r²SCAN gives a cobalt dopant on a copper site (Co$_{Cu}$) in Ba$_2$CuO$_3$ in Immm, #71 (substituted fraction x = 1/5) a lattice constant a of 3.781 Å, a lattice constant b of 4.222 Å, a lattice constant c of 12.94 Å, a mean distance from the doped site to its 4 nearest neighbours of 1.846 Å and a change in volume per atom of 1.159 %.
r²SCAN gives CuMn$_2$Se$_4$ in I4$_1$/amd, #141 a lattice constant a of 7.392 Å and a lattice constant c of 10.46 Å.